AlN(0001) surface with three F atoms per four surface Al atoms, surface Al atom (bonded to 3 N, and to C of the adsorbate; 1.6 Å below the adsorbate-free surface's top heavy atom) beside reacted GaMe3 (split into C2H6Ga (on Al and F) and CH3 (on Al)), surface coverage 1.00 nm⁻² by r²SCAN on r²SCAN+rVV10 geometries (remark: the slab has an unscreened polarization field; other products may be lower) => Bader effective charge of aluminum in the ground state 2.35 e, Bader charge on Al in the core-hole state, including the charge of the hole 2.54 e